Calculated properties

According to r2SCAN+rVV10, the band of the Hf-O stretch of OH bonded to Hf (mixed with the bend of OH bonded to Hf; the 2nd highest in wavenumber of 3 such; one mode per cell) at the reacting site before the step Hf-O-H* + TiCl4 → Hf-O-TiCl3* + HCl (earlier: HfCl4 binds at O-H and loses Cl as HCl, then H2O replaces the grafted group's Cl with OH, releasing HCl (three times)) on α-cristobalite SiO$_{2}$(101) surface with 4.9 single silanol groups per nm² (cell area 1.6 nm²) (remark: less sure, as it couples to atoms that were held) has a share of the named motion in the band of 51 %.